First-principles data

amorphous In-Zn-O with In:Zn = 1:2, metal atom (of those within 4 Å) whose 1s level changes most at interstitial H (charge +1); LAK ΔSCF on r2SCAN geometries (remark: not checked against measurements; a learned potential made the glass; some sites aren't minima in HSE06; some sites include a lasting rearrangement of the glass); 1σ spread of the Zn 2p core-level binding-energy shift over 4 sites where that atom is Zn 0.29 eV